We ran r2SCAN on slip by 1/2[1-11] on (110) in V in Im-3m (under 2% compressive biaxial strain in the plane) and found that its slip vector length is 2.532 Å.
When glide on (111) with slip vector 1/2[1-10] in cubic CdTe in F-43m, no. 216 (shuffle-set slip, 10×10²⁰ conduction electrons per cubic centimeter) is calculated with r2SCAN, the slip vector length is 4.637 Å.
When glide on (111) with slip vector 1/2[1-10] in cubic GaP in F-43m, no. 216 (shuffle set, 2% biaxial compressive strain in the slip plane) is calculated with r2SCAN, the slip vector length is 3.778 Å.
We ran r2SCAN on slip by 1/3[-12-10] on (10-10) in Ge in P63/mmc (between atomic planes 1.15 Å apart, between its closer planes) and found that its slip vector length is 3.997 Å.
We ran r2SCAN on glide on (111) with slip vector 1/6[11-2] in cubic ZnS in F-43m, no. 216 (glide-set slip) and found that its slip vector length is 2.201 Å.
When glide on (111) with slip vector 1/6[11-2] in cubic Al3Sc in Pm-3m, no. 221 (interplanar spacing at the slip plane 2.43 Å, 3% tensile strain normal to the slip plane, work against the constant normal stress included) is calculated with r2SCAN, the slip vector length is 1.668 Å.
We ran r2SCAN on slip by 1/2[1-11] on (110) in Nb in Im-3m (under 3% tensile strain along the plane's normal, counting the work against that constant stress) and found that its slip vector length is 2.861 Å.
We ran r2SCAN on slip by 1/6[11-2] on (111) in SiC in F-43m (in the glide set, with 10×10²⁰ free electrons per cm³) and found that its slip vector length is 1.778 Å.
We ran r2SCAN on glide on (0001) with slip vector 1/3[1-100] in hexagonal Mg in P63/mmc, no. 194 and found that its slip vector length is 1.836 Å.
We ran r2SCAN on slip by 1/3[11-2-3] on (01-11) in HfB2 in P6/mmm (between atomic planes 1.43 Å apart) and found that its slip vector length is 4.685 Å.
When slip by 1/2[110] on (001) in Cu3Au in Pm-3m (between atomic planes 1.87 Å apart) is calculated with r2SCAN, the slip vector length is 2.640 Å.
We ran r2SCAN on slip by 1/3[-12-10] on (10-10) in Ti in P63/mmc and found that its slip vector length is 2.936 Å.
We ran r2SCAN on glide on (110) with slip vector 1/2[1-11] in cubic CoAl in Pm-3m, no. 221 and found that its slip vector length is 2.445 Å.
We ran r2SCAN on glide on (111) with slip vector 1/6[-1-12] in cubic MgO in Fm-3m, no. 225 and found that its slip vector length is 1.716 Å.
When slip by 1/6[11-2] on (111) in Si in Fd-3m (in the glide set) is calculated with r2SCAN, the slip vector length is 2.223 Å.
We ran r2SCAN on slip by 1/3[-12-10] on (10-10) in CdS in P63mc (between atomic planes 2.36 Å apart, under 2% compressive biaxial strain in the plane) and found that its slip vector length is 4.081 Å.